* W6PtGa (Pm-3): hybrid DFT (HSE06) lowest optical phonon at the zone centre (negative if imaginary) 106.1 cm⁻¹